Computed values

Calculations on the band of the bend of OH bonded to Si (mixed with the motion of the slab's own bonds; Si-O stretch of OH bonded to Si; the lower in wavenumber of 2 such; 2 modes per cell) at the reacting site before the step O-HfCl3* + MeNH2 → O-HfCl2(NHMe)* + HCl (earlier: HfCl4 binds at O-H and loses Cl as HCl) on Q³ α-cristobalite SiO2(101) surface (4.9 SiOH nm⁻²) (supercell cross-section 1.6 nm²) with rev-vdW-DF2 (remark: not checked against measurements; less sure, as it couples to atoms that were held) yield an infrared intensity I_⊥ (per cell, field perpendicular to the surface plane) of 100 km/mol. With PBEsol ΔSCF on HSE06 geometries, we obtain for a Ga atom (bonded to 3 O at 1.93 to 2.13 Å; 1.5 Å from the defect's centre; 3.8 Å into the β-Ga2O3 from the interface) at an O vacancy (charge 0; 3.1 Å into the β-Ga2O3 from the interface) in a stack of Al2O3 (amorphous) on Ga2O3(-201) (β phase) (remark: atoms' shifts narrowly missed their lab check; one small model of the interface; the glass has partly ordered) a total Ga 2p core-level shift referenced to the mean line of defect-free β-Ga2O3 of -0.87 eV, an initial-state part of the Ga 2p shift (relative to the mean line inside the β-Ga2O3 without the defect) of -0.01 eV and a final-state (screening) part of the Ga 2p shift (relative to the mean line inside the β-Ga2O3 without the defect) of -0.86 eV. Calculations on the aqueous oxidation of the Si-C bond of Si(OH)F2-CH2SiH3 (a cluster model of SiC or SiCO) by H2O2 (3 further explicit waters, etchant at 1 mol/L, multistep oxidation) with ωB97M-V/SMD//B3LYP-D4 (remark: this method missed its lab check; probably too high, as this functional overestimates saddles with a long O-O bond) yield a ΔE_TS2 vs. isolated reactants, C-O formation + Si-C scission + O-O scission + H transfer of 81.3 kJ/mol. With RPBE//rev-vdW-DF2, we obtain for the reaction CH4* → CH3* + H* on Al/Ru-terminated RuAl(110) a transition-state level on the energy profile, with the gas-phase reactant as zero of 0.88 eV. With LAK with a full core hole on r²SCAN geometries, we obtain for an O atom (neighbours Zn at 1.93 Å (which has 4 O), In at 2.12 Å (6 O), In at 2.15 Å (6 O), Zn at 2.16 Å (5 O)) in amorphous ternary oxide containing indium and zinc in a mole ratio of 5 to 1 (quenched, defect-free, sample ID 7, 1 eV broadening applied, energy calibrant: measured ZnO peak) (remark: such values missed their lab check; a learned potential made the glass) an E_onset (O K-edge, σ = 0.25 Mb) of 531.76 eV, a center of mass of the O K-edge XAS spectrum between 528 and 548 eV of 538.46 eV, an E_peak (O K-edge XAS, peak 1 of 3) of 533.5 eV, a hν at the 2nd of 3 O K-edge absorption maxima of 536.7 eV and an O K-edge absorption peak energy (3rd of 3 peaks) of 539.5 eV. Calculations on C_O-F complex near the a-SiO2/a-InGaZnO4 interface (distance from interface 1 into the amorphous InGaZnO4: 1.7 Å) with HSE06 (remark: one site in one model; shallow levels aren't counted; includes a wider rearrangement of the stack) yield a charge state stable throughout the band gap of amorphous InGaZnO4 of 5 e. With r2SCAN, we obtain for a Ga atom (bonded to 4 O; 3.96 Å from the defect) at interstitial H (charge -1; as H on metal; nearest metals Zn at 1.6 Å, Ga at 1.7 Å, Ga at 3.2 Å, Ga at 3.5 Å and Zn at 3.6 Å) in amorphous mixed oxide of indium, gallium and zinc in the atomic proportions 2:3:1 (remark: such values missed their lab check; a learned potential made the glass; usually not the lowest form at this charge) a gallium-71 quadrupolar coupling C_Q of -16.0 MHz and a quadrupole asymmetry parameter η of 0.69. With r2SCAN, we obtain for Ge (Fd-3m) with S on 3.12% of the Ge sites (1.4×10²¹ cm⁻³) (periodic array of neutral dopants, at the undoped r2SCAN lattice) (remark: not checked against measurements) a calculated change in E_g due only to the lattice strain from the dopants of -0.029 eV. Calculations on an Ir-on-Zr substitution in monoclinic zirconia (space group P21/c, monoclinic) (charge 0, spin 1/2, about C1 symmetry, nucleus: Zr with 7 O at 2.05 to 2.26 Å, 3.2 Å from the atom with the most spin) with HSE06 (remark: hardly checked against measurements for such a metal; the isotropic part is numerically unsure by about 3 MHz; the isotropic part lacks core polarization) yield an A(⁹¹Zr) principal value (smallest in magnitude) of -14.1 MHz, an intermediate-magnitude principal value of the ⁹¹Zr hyperfine tensor of -15.0 MHz and a largest-magnitude principal value of the ⁹¹Zr hyperfine tensor of -18.8 MHz. Calculations on the band of the Hf-O stretch of O bonded to Hf and three La (mixed with the La-O stretch of O bonded to Hf and three La; one mode per cell) at the reacting site before the step O-HfCl3* + H2O → O-HfCl2(OH)* + HCl (earlier: HfCl4 binds at O-H and loses Cl as HCl) on hydroxyl-covered (0001) facet of hexagonal-phase La2O3 (10.0 OH/nm²) (supercell cross-section 1.2 nm²) with r²SCAN+rVV10 (remark: such values missed their lab check in r2SCAN+rVV10; one of several forms of this termination) yield a harm. freq. of 650 cm^-1 and a ν̃_harm with H replaced by ²H of 665 cm^-1. With r²SCAN+rVV10, we obtain for the band of the umbrella of CH3 bonded to Si (3 modes per cell) at the reacting site after the step O-H* + SiMe3(NMe2) → O-SiMe3* + HNMe2 on hydroxyl-terminated bixbyite Y2O3(111) with 3.1 bridging OH groups per square nanometer (supercell cross-section 1.9 nm²) (remark: such values missed their lab check in r2SCAN+rVV10; the product may have lower forms) a ν̃_harm of the band's lowest-wavenumber component of 1243 cm^-1, a maximum harmonic wavenumber among the band's modes of 1276 cm^-1, a harmonic wavenumber for polarization perpendicular to the surface of 1264 cm^-1 and a band position (harmonic, electric vector parallel to the surface) of 1252 cm^-1. With PBEsol on r²SCAN geometries, we obtain for Zr diffusion via vacancies in Ni2Al3 (space group P-3m1, trigonal) (replacing nickel, with a nickel-site vacancy as its partner) (remark: not checked against measurements; a lower resting form in this method isn't counted; the host rearranges differently round the pair and the lone vacancy; in the lowest pair an atom of Al has filled the Ni vacancy and left its own site empty) an E_b(solute–vacancy), with E_b > 0 for attraction of 0.36 eV. With r2SCAN, we obtain for a N interstitial defect in indium phosphide (charge state q = 0, spin S = 1/2) (remark: rough, as an atom is too loosely held to be harmonic) a minimum principal value of the onsite force-constant tensor Φ_ii of the nitrogen atom of 1.3 eV/Å², an intermediate principal value of the onsite force-constant tensor Φ_ii of the nitrogen atom of 15.5 eV/Å² and an on-site force constant of N along the stiffest direction of 33.8 eV/Å². Calculations on a Ga-on-Al substitution neighboring a N-on-O substitution in alpha-alumina (defect charge +2, electron spin 1/2, point symmetry ~C1) with r²SCAN on HSE06 geometries yield a combined contribution of all aluminum atoms to the net spin magnetisation of 0.02 electrons, a combined contribution of all gallium atoms to the net spin magnetisation of 0.00 electrons, a combined contribution of all nitrogen atoms to the net spin magnetisation of 0.71 electrons and a combined contribution of all oxygen atoms to the net spin magnetisation of 0.28 electrons. Calculations on polar o-phase (Pca21) Hf0.5Zr0.5O2 containing uncompensated O vacancies at a site concentration of 1.56% (0% biaxial strain relative to the polar phase's (001) plane, lowest-energy orientation for this phase, one Hf16Zr16O63 SQS cell) with LDA (remark: not checked against measurements) yield a relative energy with respect to the ferroelectric Pca2_1 film of 0.0 meV per formula unit. With PBEsol, we obtain for He migration by the interstitial mechanism in zinc-blende ZnS (space group F-43m) (path: the lowest for long-range travel, charge 0) (remark: not checked against measurements) a minimum eigenvalue of ΔP_ij = P_ij(saddle) − ⟨P_ij(ground state)⟩, averaged over orientations, P being the elastic dipole tensor (positive for expansion) of -2.0 eV, a middle principal value of the elastic dipole difference between the transition state and the orientational average of the ground state, positive for expansion of 2.8 eV and a ΔP_max, largest principal elastic dipole of the transition state after subtracting the orientation-averaged ground-state dipole (positive for dilatation of the crystal) of 2.8 eV.